Calculated properties

With PBEsol on HSE06 geometries, we obtain for the Cl–N complex (ClO–NO) in α-Al2O3 (charge +1, spin 1/2, about C1 symmetry, nucleus: O with 4 Al at 1.86 to 2.00 Å, 2.64 Å from the atom with the most spin) an isotropic hyperfine interaction with the oxygen-17 nucleus of -11.6 MHz, an A_dip(¹⁷O) (A∥ = A_iso + 2A_dip) of -8.40 MHz, a quadrupolar coupling constant χ of oxygen-17 of 2.12 MHz and an integrated spin magnetization in the atom's Voronoi volume of 0.051 electrons. With PBEsol ΔSCF on r2SCAN+rVV10 geometries, we obtain for a surface Hf atom (bonded to 3 O and 4 F, and to N of the adsorbate; 2.6 Å below the adsorbate-free surface's top heavy atom) beside intact adsorbed SiMe2(NMe2)2 on amorphous HfO2 with a surface fluorine density of 6.7 nm⁻² (surface coverage 0.84 nm⁻²) (remark: its lab check passed, but had no case like this; one small patch, and a learned potential made the glass; the surface is metastable, as it has a lower form; its calibration, in a metal, may not carry over; less sure for a transition metal in a compound) a Hf 4f7/2 core ionization energy (relative to the vacuum level of the surface with no adsorbate, calibrated using one experimental peak) of 22.31 eV. Calculations on the third intermediate in the aqueous cleavage of the Ge-O bond of GeF3-OSi(OH)3 (a cluster model of a silicate of Ge) by HCl (3 further explicit waters, etchant at 1 mol/L, its parts already together, associative path; at this point: adduct) with B3LYP-D4/C-PCM yield a d(Ge–O) for the bond to the leaving group of 2.023 Å, a new Ge–Cl bond length of 2.238 Å and an angle between the newly bound group and the leaving group at the reaction center of 91 °. Calculations on Sn on the Al site (SnAl) in rhombohedral perovskite LaAlO3 (in the q = -1 charge state) with DFT-r2SCAN yield an O Bader charge (mean of 2 atoms, 2.1 Å from defect centre) of -1.46 e, an O Bader charge (mean of 4 atoms, 2.2 Å from defect centre) of -1.46 e, a La Bader charge (mean of 2 atoms, 3.1 Å from defect centre) of 2.01 e, a La Bader charge (mean of 4 atoms, 3.4 Å from defect centre) of 2.13 e, a La Bader charge (mean of 2 atoms, 3.5 Å from defect centre) of 2.15 e and an Al Bader charge (mean of 2 atoms, 3.7 Å from defect centre) of 2.51 e. With transition-state theory on r2SCAN+rVV10, we obtain for the reaction SiH2* → SiH* + H* (decomposition of an adsorbed fragment; the group's H moves to a surface Si atom that is two bonds from its site) bridging the two atoms of one dimer (Si and Si) on otherwise clean Si0.5Ge0.5(001)-2×1, strained to the lattice of Si (−2.0%) (2.36 nm² cell) (remark: this method missed its lab check on barriers; one random arrangement of the alloy; the path was followed in a higher electronic state) a log10 of the rate constant in s⁻¹ at 400 °C of 5.6, a log10 of the rate constant in s⁻¹ at 600 °C of 7.3, a log10 of the rate constant in s⁻¹ at 800 °C of 8.3 and a log10 of the rate constant in s⁻¹ at 1000 °C of 9.1. Calculations on OH on PF3-precovered Mo(110) (3.6 PF3/nm²) (surface cell area 1.12 nm²) with RPBE//rev-vdW-DF2 (remark: the same calculation in rev-vdW-DF2 missed its lab check on clean surfaces) yield an energy of formation from H2O(g) and H2(g) of -1.12 eV and an E_ads − E_ads(clean surface), positive if weaker of -0.24 eV. Calculations on F on O's site next to F on O's site in HfZrO4 [Pc] (polar orthorhombic phase, Hf and Zr in alternate (001) planes, charge +1, spin 1/2, on the O site with 1 Hf and 2 Zr at a mean 2.11 Å and the O site with 2 Hf and 1 Zr at a mean 2.11 Å, about C1 symmetry, nucleus: Zr with 7 O at 2.03 to 2.30 Å, 3.47 Å from the atom with the most spin) with DD-PBE0 on HSE06 geometries (remark: this charge is never the stable one) yield an integrated spin magnetization in the atom's Voronoi volume of 0.008 electrons. With PBEsol on HSE06 geometries, we obtain for N on O's site next to Zn on In's site in bixbyite In2O3 [Ia-3] (charge +3, spin 1/2, on the In site with 6 O at a mean 2.19 Å, about C1 symmetry, nucleus: In with 6 O at 2.11 to 2.29 Å, 3.1 Å from the atom with the most spin) (remark: the isotropic part lacks core polarization) a ¹¹⁵In isotropic hyperfine constant of 125 MHz and an axial component of the ¹¹⁵In hyperfine tensor, (A∥ − a_iso)/2 of 7.15 MHz. Calculations on one triplet O2 molecule in GeO2 glass (at the minimum-energy site of one simulation cell, centre 2.96 Å from the closest atom of the guest-free glass, closest contact O···O = 2.95 Å) with r2SCAN on r2SCAN+rVV10 geometries (remark: not checked against measurements; a learned potential made the glass; the search can miss sites where the gas takes an electron or reacts) yield an insertion energy (from the gas phase, negative when bound) of -0.08 eV. With DFT-HSE06, we obtain for the Al–P complex (AlSi–PSi) in sinoite (Si2N2O) (lowest-energy configuration for each charge state) (remark: not checked against measurements) an Ω_rel for q = +1 with EF at the valence-band maximum of -0.5 Å^3 and a relaxation volume of the defect with charge +1, electron chemical potential at the CBM of 8.7 Å^3. Calculations on a normal Si–N bond at the polar-face nitrided SiO2/4H-SiC interfaces (0.3 Å into the amorphous SiO2 from interface 1, the Si face, (0001), of 4H-SiC against nitrided SiO2, total charge 0, reaction: among the atoms of Si-N + HCl, a step that breaks Si-C and Cl-H and forms Si-Cl, Si-C and N-H) with HISS + transition-state theory with a kT/h prefactor (remark: one path at one site in one model; a more direct path may be much lower; more than one step, with one saddle converged; the reactants have a lower arrangement; not checked against measurements) yield a log10(kf/s⁻¹) with zero-point energy correction at 125 °C of 8.6 and a log10(kf/s⁻¹) with zero-point energy correction at 400 °C of 10.6. With DFT-PBEsol, we obtain for the tetragonal (P42/nmc) phase of ZrO2 doped with Mg on 6.25% of cation sites, with 3.12% of the O sites vacant for charge compensation (+2% biaxial strain relative to the polar phase's (111) plane, lowest-energy orientation for this phase, one Zr30Mg2O62 SQS cell) (remark: the same calculation in r2SCAN+rVV10 missed its lab check; the tetragonal cell is distorted, and is tetragonal only on average) a ΔE relative to the m-phase film of -16.9 meV per formula unit. With HSE06 on r2SCAN+rVV10 geometries, we obtain for NbOI2-type NbOClBr monolayer, Cl/Br bridge-ordered, metals dimerized across Cl (optimized from a polar starting geometry) (remark: not checked against measurements) a valence band maximum relative to the vacuum above (at 0.25 of the way from X to S) of -6.697 eV and an E_CBM(Y) − E_vac (top side) of -4.856 eV. Calculations on Cu substituting for Si at the tetragonal WSi2(110)/Ti-terminated TiN(111) coincidence interface (solute coverage 1 atom per 0.71 nm², 4:9 coincidence cell, 0.2° rotation, TiN strained 1.2% and 0.4%) with DFT-PBEsol (remark: the same calculation in r2SCAN missed its lab check; an idealized interface, with no sites tried inside the TiN; the conductor would break within itself first) yield an effect of solute on work of separation, per solute atom, Rice-Wang (positive = cohesion-enhancing, negative = embrittling), WSi2-side fracture surface carrying the solute of -0.39 eV. Calculations on the reaction W-O + H2O → W-OH + H-O of one molecule with one W-O bond in WO3 glass (for one 2.06 Å W–O bond chosen for its low-energy transition state, attacked W coordinated by 6 O, leaving O by 2 W, W–O–W angle 105°) with r2SCAN+rVV10 (remark: this method missed its lab check on reaction energies; a learned potential made the glass; other bonds change too; its cells are open ones, with large voids; the search is unsure in glasses with a metal; the molecule falls apart with no barrier; includes a lasting rearrangement of the glass) yield an energy of reaction from the separated gas molecule and glass, negative when energetically favored of -0.85 eV. Calculations on Zn on Hf's site near the interface of amorphous HfO2 on amorphous InGa3Zn2O8 (5.6 Å into the amorphous HfO2 from interface 2, at a site bonded to 7 O) with HISS (remark: one site in one model; includes a wider rearrangement of the stack; involves a charge at which the stack's own anions bond to each other; not converged with the cell's size; the same calculation in HSE06 missed its lab check) yield an effective U for charge state +1 of -1.09 eV, an effective U for charge state 0 of 1.39 eV and an effective U for charge state -1 of -0.64 eV. With DFT-r2SCAN, we obtain for a substitutional Nb dopant (NbC) in diamond (C) (total magnetic moment 0 μB for q = +1 and 1 μB for q = 0) (remark: such values missed their lab check) an energy released on relaxing charge state +1 from the equilibrium geometry of charge state 0 to its own of 0.52 eV, a Huang–Rhys S of the final charge state +1 after a vertical transition at the geometry of charge state 0 of 14, a ħΩ (charge +1, +1/0 configuration coordinate) of 37 meV, an energy released on relaxing charge state 0 from the equilibrium geometry of charge state +1 to its own of 0.76 eV, a Huang–Rhys S of the final charge state 0 after a vertical transition at the geometry of charge state +1 of 30 and a ħΩ (charge 0, +1/0 configuration coordinate) of 26 meV. Calculations on an In atom (bonded to 5 O; 2.51 Å from the defect) at two interstitial H from a split H2 (charge 0; as one H on metal and a hydroxyl; the metals nearest to either H are Zn at 1.7 Å, Zn at 2.0 Å, In at 2.5 Å, In at 2.6 Å and In at 2.6 Å) in amorphous In-Ga-Zn-O (In:Ga:Zn = 5:1:3) with DFT-r2SCAN (remark: such values missed their lab check, which had only other elements; a learned potential made the glass; the sign means little, as η is near 1) yield a C_Q(¹¹⁵In) of 224 MHz and an asymmetry ηQ of the quadrupole coupling tensor of 0.90. With rev-vdW-DF2, we obtain for the band of the bend of OH bonded to Si (mixed with the symmetric Si-O stretch of OH bonded to Si; the 6th highest in wavenumber of 6 such; one mode per cell) at the reacting site before the step Si-O-H* + HfCl4 → Si-O-HfCl3* + HCl (earlier: SiCl4 binds at O-H and loses Cl as HCl, then H2O replaces the grafted group's Cl with OH, releasing HCl (three times)) on SiO2(101) (α-cristobalite, 4.9 single silanols/nm²) (cell area 1.6 nm²) (remark: such values missed their lab check in r2SCAN+rVV10) a harmonic frequency ω of 783 cm^-1. Calculations on the reaction Zr(MeCp)(CH3)* → Zr(CH3)* + (MeCp)* on Al-terminated D023-ZrAl3(110) with harmonic transition-state theory on RPBE//rev-vdW-DF2 yield a log10(k1/s⁻¹), forward step, T = 200 °C of -9.1, a log10(k1/s⁻¹), forward step, T = 300 °C of -4.9, a log10(k1/s⁻¹), forward step, T = 400 °C of -2.0 and a log10 of the site-normalized backward rate constant in s⁻¹ at unit coverages, 300 °C of 2.7. With DFT-HSE06, we obtain for the Sb–N complex (Sb_Si–N_i) in Si-I (lowest-energy configuration for each charge state) an Ω_rel for q = +2 with EF at the valence-band maximum of 18.6 Å^3, a relaxation volume of the defect with charge +2, electron chemical potential at the CBM of 12.9 Å^3, a lower bound over defect orientations of the formation energy change per unit tensile biaxial strain in the (001) plane, charge +2, Fermi level at VBM of -225 meV/%, a maximum dE_f/dε over defect orientations for biaxial tensile strain in the (001) plane, q = +2, EF at the VBM of 21 meV/%, a lowest slope of formation energy vs. tensile strain among defect orientations, uniaxial stress along [110], charge +2, Fermi level at the valence band maximum of -114 meV/% and an upper limit over orientations of the formation energy vs. tensile strain slope, uniaxial stress along [110], charge +2, Fermi energy at the valence band edge of 80 meV/%. With DD-r2SCAN, we obtain for Mn on the Al site (MnAl) in zinc-blende AlAs (lowest-energy configuration for each charge state) (remark: not checked against measurements) a minimum principal component of the elastic dipole tensor, charge state +1, Fermi level at the valence band maximum (positive for expansion) of -1.0 eV, an intermediate principal component of the defect elastic dipole in charge state +1, Fermi energy at the valence-band maximum, positive for a defect that expands the host of -0.2 eV and a highest principal component of the elastic dipole tensor, P_max (charge state +1, Fermi level at the valence band maximum, positive for expansion of the host) of 5.6 eV. Calculations on the SF6/GaAs(110) adsorption system with a bare substrate (coverage 0.74 per nm², reacted: split into SF3 (unbound) and 3 × F (on Ga), 3 S-F bonds opened) with ωB97M-V//r2SCAN+rVV10 (remark: the same calculation in r2SCAN+rVV10 missed its lab check; other products may be lower) yield an energy of reactive adsorption from the gas phase, negative for exothermic adsorption of -2.47 eV. Calculations on a surface Ga atom (bonded to 3 N, and to O of the adsorbate; 0.1 Å below the adsorbate-free surface's top heavy atom) beside reacted AlMe2(OiPr) (split into C4H10AlO (on Ga and N) and CH3 (on Ga)) on clean GaN(10-10) surface (surface coverage 1.01 nm⁻²) with r2SCAN+rVV10 (remark: other products may be lower) yield a minimum bond distance r_min(Ga–N) of 1.84 Å, a length of the longest gallium–nitrogen bond of 1.95 Å and a Ga–O bond length to the adsorbate of 2.02 Å.